* GaSbTe [Pnma], (001) face: r2SCAN+rVV10 E_surf 0.16 J m-2
* BiFeO [C2/m]: r²SCAN volumetric mass density 8.58 g/cc, ΔE vs. competing phases 242 meV per atom, atomisation energy per atom 3.97 eV atom⁻¹, electronic density of states at the Fermi level N(EF) 0.30 per eV per atom
* K₂HgSnSe₄ [I4̄2m], (110) face: r²SCAN E_surf 0.23 J m-2
* β-B₂O₃, (010) face: r²SCAN ionization potential (IP) 8.26 eV
* FeB-type ZrGe: the RPA on formation and cohesion (on r2SCAN's orbitals) (remark: from hcp Zr) RPA formation energy -0.86 eV atom⁻¹
* Ru₃IrO₈ [Immm]: r²SCAN compression modulus 265 GPa
* ZnInAsSe [R3m]: r2SCAN+rVV10 modulus of elasticity in shear 28 GPa, Young's modulus of elasticity 72 GPa
* C15 LaOs₂: revTPSS magnetic moment per atom 0.00 μ_B/atom
* Fe11O12 [P-1]: r2SCAN+U net magnetization per magnetic atom after relaxation of the spin directions 0.00 μ_B
* chalcopyrite LiAlTe₂: the RPA on the bulk modulus (on r2SCAN's orbitals) B0 (RPA) 33.3 GPa
* GaAlTe₃ [Cc]: HSE calculated bandgap 1.40 eV
* FeCo₄Al [P3m1]: r²SCAN modulus of elasticity in shear 106 GPa, Young's modulus of elasticity 268 GPa
* Mn₂Pd₃ [Cmmm]: r2SCAN with spin-orbit coupling in second variation r2SCAN m_orb at the site with the largest local moment 0.005 μ_B
* RuOs [P6̄m2]: r²SCAN modulus of elasticity in shear 242.5 GPa, Young's modulus of elasticity 602 GPa
* AgMg2InTe4 [I-42m]: HSE calculated direct gap Eg^dir 2.06 eV
* CaV3O6 [C2]: r2SCAN+U modulus of elasticity in shear 89 GPa, Young's modulus of elasticity 226 GPa